Simulation summary

According to PBEsol, Hf4SnC2Se (P-6m2) has a frequency of the lowest Γ-point optical mode (negative values denote imaginary frequencies) of 63.91 cm-1.